Simulation summary

## the reaction CNH2* → NH2* + C* on Co(0001)
harmonic transition-state theory on optB88-vdW//rev-vdW-DF2 results
remark: the same calculation in rev-vdW-DF2 missed its lab check on barriers
log10 of the forward rate coefficient in s⁻¹ at 200 °C: -4.7
log10 of the forward rate coefficient in s⁻¹ at 300 °C: -1.7
log10 of the forward rate coefficient in s⁻¹ at 400 °C: 0.3
300 °C reverse rate constant per site at unit coverages, log10(k/s⁻¹): 2.2

## amorphous InGaZnO4, O atom (bonded to 1 In and 2 Ga; 3.91 Å from the defect) at an O vacancy holding two H (charge 0; as two H on metals; the missing O was bonded to 2 Ga and 1 Zn; nearest metals Ga at 1.7 Å, Ga at 1.9 Å, Zn at 2.0 Å, Zn at 3.8 Å and In at 3.9 Å)
DFT (r2SCAN) results
remark: not checked against measurements; a learned potential made the glass; with the core hole its sign may differ
initial-state oxygen 1s core-electron binding energy minus its mean value in the film without defects: 0.55 eV
initial-state O 1s core-level shift (CLS) from the same atom's binding energy in the pristine structure: -0.01 eV

## silicon, S_Si–C_i, net spin moment: 1 μB for charge +1, 0 μB for charge 0
DFT (r2SCAN) results
remark: the same atoms are lower as another defect; one charge would lose its carrier to a band; such values missed their lab check
emission FWHM at 0 K for electron capture in charge state +1: 0.12 eV

## the reaction Mo((CH3)3CN)2(N(CH3)2)2(NH2)* → Mo((CH3)3CN)2(N(CH3)2)(NH2)* + N(CH3)2* on Mo/N-terminated β-Mo2N(001)
rev-vdW-DF2 results
r(Mo···N) of the scissile bond in the transition structure: 3.61 Å
magnitude of the TS imaginary frequency with the slab atoms held fixed: 91 cm⁻¹
net adsorbate charge at the transition state from Bader analysis: -1.59 e
ZPVE correction to the forward barrier height: -0.05 eV

## H-covered Si(001)-2×1 with one C atom in place of the first atom's dimer partner, reaction H* + H* → H2(g) (recombinative desorption) at neighbouring atoms of two dimers in one row (Si-H and Si-H), 2.36 nm² supercell
r2SCAN+rVV10 results
E_ZPE(TS) − E_ZPE(initial state): -0.11 eV
ZPE(separated products) − ZPE(initial state): -0.17 eV

## gaseous SnH2(CF3), name: dihydrido(trifluoromethyl)tin
binary-encounter-Bethe (BEB) theory on Hartree-Fock orbitals with an ωB97M-V threshold results
remark: not checked against measurements
peak electron-impact TICS: 8.36 Å²
E(σ_max) for electron-impact ionization: 88 eV

## the Σ83 (735)[11-2] symmetric tilt grain boundary in fcc Au
DFT-PBEsol results
remark: not checked against measurements
work of separation, W_sep: 1.82 J/m2

## gas-phase dissociative electron attachment e⁻ + Bi(NMe2)2 → Bi(NMe2) + NMe2⁻
PBE0-D3(BJ)//ωB97X-D3(BJ) results
remark: not checked against measurements; a ground state's spin is unsure
minimum energy thermochemically required for the reaction at 0 K: 0.98 eV